Calculated properties

We ran r²SCAN on orthorhombic Ir5Nb (Cmmm, orthorhombic) and found that its incompressibility is 344 GPa.

We ran r²SCAN on La16MnO16Se3S8 (Fmm2) and found that its incompressibility is 84 GPa.

When trigonal CeCrO6Sb (P-31c, trigonal) is calculated with r²SCAN+U, the incompressibility is 175 GPa.

When trigonal Ge2S5Sb2 (P-3m1, trigonal) is calculated with r²SCAN+rVV10, the incompressibility is 44 GPa.